Computed values

A H–C defect pair (H_i–C_i) in diamond cubic Si [Fd-3m] (charge 0, spin 1/2, about C1 symmetry, nucleus: Si with 4 Si at 2.36 to 2.43 Å, 5.69 Å from the atom with the most spin) was studied in PBEsol on HSE06 geometries, where its net spin within the atom's Voronoi cell equals 0.040 electrons.